formula & symmetry & method & lattice constant a [Å] & lattice constant c [Å] & density [g/cm³] & mean distance to the nearest neighbour [Å] \\
\hline
As1 Ga1 Se1 Si1 & P3m1 & r2SCAN+D3(BJ) & 3.716 & 7.921 & 4.413 & 2.397 \\